1. gaseous InHEt, name: ethylhydridoindium: r²SCAN-D4//ωB97X-D3(BJ) (remark: not checked against measurements) vertical ionization potential 7.10 eV, adiabatic ionization potential 6.21 eV, EA_v 0.77 eV, EA_adiab 1.23 eV, anion vertical electron detachment energy (VEDE) 1.44 eV
2. amorphous phase of In-Ga-Zn-O with 3:1:2 cation stoichiometry, O atom (neighbours Ga at 1.83 Å (which has 4 O), Zn at 1.98 Å (4 O), In at 2.16 Å (5 O), In at 2.57 Å (5 O); 3.87 Å from the defect) at an O vacancy (charge +2; the missing O was bonded to 3 In and 1 Zn; nearest metals Zn at 1.9 Å, In at 2.3 Å, In at 2.4 Å, In at 2.6 Å and In at 3.4 Å): LAK on r²SCAN geometries (remark: such values missed their lab check; a learned potential made the glass; includes a lasting rearrangement of the glass) C_Q(¹⁷O) -3.53 MHz, EFG asymmetry parameter η 0.40